r²SCAN+rVV10 predicts that trigonal ordered CdTe0.2S0.8 [#156] has a density of 5.07 g/cm³, an energy above competing phases of 31 meV/atom and a cohesive energy of 2.85 eV/atom.
r²SCAN gives tetragonal AuIn3 [#86] a density of 9.58 g/cm³, an energy above competing phases of 85 meV/atom, a cohesive energy of 2.80 eV/atom and a states at Fermi level of 0.38 per eV per atom.
r²SCAN+rVV10 predicts that hexagonal V2GaN [#194] has a density of 6.68 g/cm³, an energy above competing phases of 8 meV/atom, a cohesive energy of 5.33 eV/atom and a states at Fermi level of 0.69 per eV per atom.
r²SCAN gives tetragonal Mn3FeAl4 [#123] a density of 5.01 g/cm³, an energy above competing phases of 16 meV/atom, a cohesive energy of 3.89 eV/atom and a states at Fermi level of 0.48 per eV per atom.
r²SCAN predicts that monoclinic CdZn2S3 [#9] has a density of 4.41 g/cm³, an energy above competing phases of 10 meV/atom and a cohesive energy of 3.05 eV/atom.
r²SCAN+rVV10 gives kuramite Cu3SnS4 a density of 4.79 g/cm³, a cohesive energy of 3.96 eV/atom and a states at Fermi level of 0.466 per eV per atom. When it is measured, the density is 4.56 g/cm³ (kuramite, calculated from cell, X-ray).
r²SCAN+rVV10 predicts that trigonal ordered Hf0.2Ti0.8Se2 [#164] has a density of 5.66 g/cm³, an energy above competing phases of 12 meV/atom, a cohesive energy of 4.90 eV/atom and a states at Fermi level of 0.12 per eV per atom.
r²SCAN+rVV10 gives trigonal TiTaN [#156] a density of 10.58 g/cm³, an energy above competing phases of 45 meV/atom, a cohesive energy of 7.30 eV/atom and a states at Fermi level of 0.25 per eV per atom.
r²SCAN+rVV10 predicts that C14 Laves phase YRe2 has a density of 13.86 g/cm³, an energy above competing phases of -165 meV/atom, a cohesive energy of 6.99 eV/atom and a states at Fermi level of 0.71 per eV per atom.
r²SCAN+rVV10 predicts that Y10Ge3Bi3 [P-62m] has a density of 6.71 g/cm³, an energy above competing phases of 47 meV/atom, a cohesive energy of 4.84 eV/atom and a states at Fermi level of 0.70 per eV per atom.
r²SCAN+rVV10 gives orthorhombic ScPtGe [#62] a density of 10.07 g/cm³, an energy above competing phases of -87 meV/atom, a cohesive energy of 5.95 eV/atom and a states at Fermi level of 0.36 per eV per atom.
r²SCAN predicts that orthorhombic TbIrSi [#62] has a density of 11.69 g/cm³, an energy above competing phases of -14 meV/atom and a states at Fermi level of 0.36 per eV per atom.
r²SCAN+rVV10 gives orthorhombic NbRhP [#62] a density of 8.91 g/cm³, an energy above competing phases of -68 meV/atom, a cohesive energy of 6.37 eV/atom and a states at Fermi level of 0.59 per eV per atom.
r²SCAN gives rhombohedral BiSc(BO3)2 [#148] a density of 5.41 g/cm³, an energy above competing phases of -4 meV/atom and a cohesive energy of 6.21 eV/atom.
r²SCAN predicts that trigonal BaIn2Ge2 [#164] has a density of 5.97 g/cm³, an energy above competing phases of 0 meV/atom, a cohesive energy of 3.36 eV/atom and a states at Fermi level of 0.07 per eV per atom.
r²SCAN predicts that Ta2SiC [P63/mmc] has a density of 12.17 g/cm³, an energy above competing phases of 68 meV/atom, a cohesive energy of 7.62 eV/atom and a states at Fermi level of 0.28 per eV per atom.